| Crystal | Symmetry | Theory | Remark | Energy of mixing ΔE_mix (reference states: Fr₃HF₂ and Fr₃HBr₂, both in space group P3̄m1) [meV per atom] |
|---|---|---|---|---|
| Fr3HBrF | C2/m | r²SCAN+SOC | doubtful: it includes the strain energy of another functional's geometry | 53.63 |